Within LDA (VWN), a palladium-for-nickel substitution (PdNi) (next to 4 Co, 4 Fe and 4 Ni) in Fe$_{2}$Co$_{3}$Ni$_{3}$ (P-4m2) (doped with 16.7% palladium) is found to have a density of states within about 0.4 eV of the Fermi level of 0.964 states/eV per atom, a spin polarisation near the Fermi level of -47.87 %, a net spin moment of the cell of 23.88 μB and a largest spin moment on one atom of 2.796 μB.
A chlorine-for-sulfur substitution (ClS) in 2H-tantalum disulphide (doped with 25% chlorine) was studied in r2SCAN+rVV10 (remark: doubtful), where its density of states within about 0.4 eV of the Fermi level equals 0.339 states/eV per atom.
Within TPSS, TaNbCo$_{4}$ (F-43m) is found to have a density of states within about 0.4 eV of the Fermi level of 1.486 states/eV per atom, a spin polarisation near the Fermi level of -9.73 % and a largest spin moment on one atom of 0.316 μB.
Within PBEsol, Ga$_{4}$P$_{3}$N (P-43m) (remark: doubtful) is found to have a density of states within about 0.4 eV of the Fermi level of 0.043 states/eV per atom.
Within r2SCAN, a boron-for-carbon substitution (BC) in GeSiCSn (P3m1) (ε$_{biaxial}$ = -3%, strain plane (0001) in the ordered-cell basis, B doping level 25%) is found to have a density of states within about 0.4 eV of the Fermi level of 0.097 states/eV per atom.
Within PBE+D3(BJ), a neutral titanium-on-selenium antisite (TiSe) (site 7 of 7) in TiPt$_{3}$SSe$_{7}$ (Pm) (24-atom supercell) is found to have a density of states within about 0.4 eV of the Fermi level of 0.301 states/eV per atom.
Within PBE+D3(BJ), MoReSe$_{4}$ (C2/m) is found to have a density of states within about 0.4 eV of the Fermi level of 0.394 states/eV per atom.
A nickel-for-iron substitution (NiFe) in L21 Co$_{2}$FeAl (substitution level 1/8) was studied in PBE, where its density of states within about 0.4 eV of the Fermi level equals 0.479 states/eV per atom, its net spin moment of the cell equals 37.96 μB and its largest spin moment on one atom equals 2.744 μB.
Hf6C5 (C2/m) was studied in PBE, where its density of states within about 0.4 eV of the Fermi level equals 0.231 states/eV per atom.
Within PBEsol, Ti$_{2}$Pt$_{2}$AlAs (Pmn2$_{1}$) is found to have a density of states within about 0.4 eV of the Fermi level of 0.569 states/eV per atom.
Within PBEsol, V13Ni3 (P4/mmm) is found to have a density of states within about 0.4 eV of the Fermi level of 1.208 states/eV per atom.
Within LDA, InBAs$_{2}$ (P3m1) is found to have a density of states within about 0.4 eV of the Fermi level of 0.190 states/eV per atom.
A vanadium-for-molybdenum substitution (site 2 of 2) in TiMoN$_{2}$ (P3m1) (substitution level 1/8) was studied in PBEsol, where its density of states within about 0.4 eV of the Fermi level equals 0.500 states/eV per atom.
Within PBE, Li2ScTa (Pmm2) is found to have a density of states within about 0.4 eV of the Fermi level of 0.877 states/eV per atom, a shear modulus (Hill average) of 16.33 GPa and a Young's modulus (Hill average) of 44.34 GPa.
Within PBEsol, Ge18SnC5 (P31m) is found to have a density of states within about 0.4 eV of the Fermi level of 0.147 states/eV per atom.
Within PW91, a phosphorus-for-boron substitution (PB) (site 3 of 4) in Fe$_{3}$CoB$_{4}$ (Pm) (doped with 25% phosphorus) is found to have a density of states within about 0.4 eV of the Fermi level of 0.717 states/eV per atom, a spin polarisation near the Fermi level of -31.40 %, a net spin moment of the cell of 1.171 μB and a largest spin moment on one atom of 0.748 μB.
A neutral nitrogen-site vacancy (VN) (next to 3 Ta and 3 W) in TaWMoN$_{3}$ (P3m1) (24-atom supercell) was studied in PBEsol, where its density of states within about 0.4 eV of the Fermi level equals 0.420 states/eV per atom.
Within rev-vdW-DF2, a sulfur-for-nitrogen substitution (SN) (site 1 of 8) in WMoN$_{2}$ (P3m1) (doped with 4.17% sulfur) is found to have a density of states within about 0.4 eV of the Fermi level of 0.414 states/eV per atom.
Ta2NbC3 (Immm) was studied in LDA, where its density of states within about 0.4 eV of the Fermi level equals 0.337 states/eV per atom.
A bismuth-for-selenium substitution (BiSe) (site 3 of 3) in Nb$_{2}$Se$_{3}$Te (P3m1) (doped with 8.33% bismuth) was studied in PBE+D3(BJ) (remark: doubtful: the average over energy may be far from the value at the Fermi level itself, and can even change the other way), where its density of states within about 0.4 eV of the Fermi level equals 0.706 states/eV per atom.
Within LDA, a neutral native nitrogen interstitial (N$_{\mathrm{i}}$) in HfTi$_{3}$N$_{4}$ (R-3m) (32-atom supercell) is found to have a density of states within about 0.4 eV of the Fermi level of 0.366 states/eV per atom.
A vanadium-for-hafnium substitution in C15 HfZn$_{2}$ (Fd-3m) (substitution level 1/8) was studied in PBEsol (remark: doubtful), where its density of states within about 0.4 eV of the Fermi level equals 0.746 states/eV per atom, its spin polarisation near the Fermi level equals -12.31 %, its net spin moment of the cell equals 3.939 μB and its largest spin moment on one atom equals 2.259 μB.
A chlorine-for-selenium substitution (ClSe) (site 6 of 6) in SnPt$_{3}$S$_{2}$Se$_{6}$ (P3m1) (doped with 16.7% chlorine) was studied in r2SCAN+D3(BJ) (remark: doubtful), where its density of states within about 0.4 eV of the Fermi level equals 0.302 states/eV per atom.
Within PBEsol, a niobium-for-tantalum substitution (NbTa) in Ta$_{3}$Pb (Pm-3n) (doped with 8.33% niobium) (remark: doubtful) is found to have a density of states within about 0.4 eV of the Fermi level of 0.896 states/eV per atom.
An antimony-for-ruthenium substitution (SbRu) in ruthenia (RuO$_{2}$) (I4$_{1}$/amd) (doped with 25% antimony) was studied in LDA, where its density of states within about 0.4 eV of the Fermi level equals 0.595 states/eV per atom.
Within r2SCAN, a sheet of W4Te3S5 is found to have a density of states within about 0.4 eV of the Fermi level of 0.196 states/eV per atom.
Within PBEsol, a neutral tin-on-copper antisite (SnCu) in NiAs-type SnCu (P6$_{3}$/mmc) (32-atom supercell) (remark: doubtful) is found to have a density of states within about 0.4 eV of the Fermi level of 0.330 states/eV per atom.
Within LAK, Hf$_{2}$Zr$_{2}$C$_{3}$N (R3m) is found to have a density of states within about 0.4 eV of the Fermi level of 0.140 states/eV per atom.
Within PBEsol, Sn substituting for In (site 1 of 6) in In6N5P (P3m1) (5.56% Sn) is found to have a density of states within about 0.4 eV of the Fermi level of 0.065 states/eV per atom.
Within vdW-DF-C09, In$_{2}$SbBi (P4mm) is found to have a density of states within about 0.4 eV of the Fermi level of 0.299 states/eV per atom.
Zn3As2P4 (P-43m) was studied in LDA, where its density of states within about 0.4 eV of the Fermi level equals 0.238 states/eV per atom.
A cobalt-for-ruthenium substitution (CoRu) (site 3 of 3) in MoRu$_{5}$ (P-6m2) (doped with 20% cobalt) was studied in PW91, where its density of states within about 0.4 eV of the Fermi level equals 1.012 states/eV per atom, its spin polarisation near the Fermi level equals -1.33 %, its net spin moment of the cell equals 1.153 μB and its largest spin moment on one atom equals 1.046 μB.